Compound  Symmetry  Theory  Calculated least direct gap [eV]
ordered In0.25Ga0.75Te  P6_3mc, #186  HSE  1.31
strontium dioxide  I4/mmm, #139  HSE  4.68
AgMn3Cl8  C2/m  HSE  0.40
BaBS3  P2_1/c, #14  HSE  3.88